Simulation summary

Task: estimate the r2SCAN result for Sb at the Cu/TiN coincidence phase boundary with (111) planes facing each other and Ti-terminated TiN (solute at an Cu site, 1.1 Å from the interface plane, 0.66 nm² of interface per solute atom, matching 4:3 surface unit cells, rotated 30°, TiN at -2.4% and -2.4% strain) (remark: not checked against measurements; an idealized interface, with no sites tried inside the TiN).
Answer: segregation energy from a substitutional site in bulk Cu (negative if bound) -0.52 eV

Task: estimate the r2SCAN result for In at the Σ9 (111)/(-1-15) asymmetric [1-10] tilt boundary of an fcc Cu bicrystal (substitutional at the most compressed Cu site, one solute per 1.00 nm²) (remark: this method missed its lab check).
Answer: segregation energy from a substitutional site in bulk Cu (negative if bound) 0.29 eV

Task: estimate the r2SCAN result for Be at the Cu(111)/β-Si3N4(0001) coincidence interface (0.50 nm² of interface per solute atom, surface cell ratio 9:1, relative rotation 0°, residual Si3N4 strain -0.3% / -0.3%) (remark: not checked against measurements; an idealized interface, with no sites tried inside the Si3N4).
Answer: segregation energy from a substitutional site in bulk Cu (negative if bound) (most stable site) -0.50 eV

Q: What does r2SCAN give for Rh at the coincidence interface of Cu(111) with bcc Ta(110) (substituting on the most compressed Cu site, one solute atom per 0.78 nm², matched at 14:10 surface cells, rotated by 10.2°, Ta strained by 3.1% and -2.7%) (remark: not checked against measurements; an idealized interface, with no sites tried inside the Ta)?
A: The segregation energy from a substitutional site in bulk Cu (negative if bound) is 0.11 eV.

Q: What does r2SCAN give for magnesium segregated at the Cu(111)∥W(110) coincidence interface (substitution at the most compressed Cu site, one solute atom every 1.11 nm², surface cells coinciding 10:8, rotation angle 5.3°, W strained -0.3%/-2.3%) (remark: not checked against measurements; an idealized interface, with no sites tried inside the W)?
A: The segregation energy from a substitutional site in bulk Cu (negative if bound) is 0.01 eV.

Task: estimate the RPBE result for fluorine at the coincidence interface joining the (111) face of copper to the tantalum-terminated (0001) face of trigonal Ta2N (0.72 nm² of interface per solute atom, surface cell ratio 13:9, relative rotation 13.9°, residual Ta2N strain -1.2% / -1.2%) (remark: not checked against measurements; an idealized interface, with no sites tried inside the Ta2N).
Answer: segregation energy from a substitutional site in bulk Cu (negative if bound) (most stable site) -1.02 eV

Task: estimate the r2SCAN result for Bi at the Cu(111)/Al-terminated wurtzite AlN(0001) coincidence interface (most compressed Cu site substituted (one solute per 0.72 nm²), 13:9 commensurate cells, misorientation 13.9°, AlN strains -2.2% and -2.2%) (remark: not checked against measurements; an idealized interface, with no sites tried inside the AlN).
Answer: segregation energy from a substitutional site in bulk Cu (negative if bound) 0.08 eV

Q: What does RPBE give for Pd at the coincidence-site interface formed by Cu(111) and 3C-SiC(-1-1-1) with C termination (0.72 nm² of interface per solute atom, surface cell ratio 13:9, relative rotation 13.9°, residual SiC strain -1.4% / -1.4%) (remark: not checked against measurements; an idealized interface, with no sites tried inside the SiC)?
A: The segregation energy from a substitutional site in bulk Cu (negative if bound) (most stable site) is -0.04 eV.

Task: estimate the r2SCAN result for cobalt segregated at the Cu(111)∥Mo(110) coincidence interface (one impurity atom per 1.11 nm², near-coincidence match of 10:8 surface cells, in-plane rotation 5.3°, misfit accommodated by straining the molybdenum 0.3% and -1.7%) (remark: not checked against measurements; an idealized interface, with no sites tried inside the Mo).
Answer: segregation energy from a substitutional site in bulk Cu (negative if bound) (most stable site) -0.24 eV

Task: estimate the r2SCAN result for zirconium at the coincidence-lattice interface of copper (111) with the aluminum-terminated (0001) face of α-phase Al2O3 (0.72 nm² of interface per solute atom, surface cell ratio 13:4, relative rotation 13.9°, residual Al2O3 strain -4.2% / -4.2%) (remark: not checked against measurements; an idealized interface, with no sites tried inside the Al2O3; the cell's two interfaces act on each other across the thin layer).
Answer: segregation energy from a substitutional site in bulk Cu (negative if bound) (most stable site) -2.46 eV

Task: estimate the r2SCAN result for fluorine segregated at the Cu(111)∥Ti(0001) coincidence interface (substituting for Cu on the interface plane, one solute atom per 0.66 nm², matched at 4:3 surface cells, rotated by 30°, Ti strained by -0.6% and -0.6%) (remark: not checked against measurements; an idealized interface, with no sites tried inside the Ti; the solute relaxes over 1 Å off that site).
Answer: segregation energy from a substitutional site in bulk Cu (negative if bound) -1.84 eV

Q: What does r2SCAN give for Mn at the Ta-terminated Cu(111)/B1-TaN(111) coincidence interface (solute at an Cu site, 1.1 Å from the interface plane, 0.72 nm² of interface per solute atom, matching 13:9 surface unit cells, rotated 13.9°, TaN at -2.3% and -2.3% strain) (remark: not checked against measurements; an idealized interface, with no sites tried inside the TaN; the partner has distorted)?
A: The segregation energy from a substitutional site in bulk Cu (negative if bound) is -0.08 eV.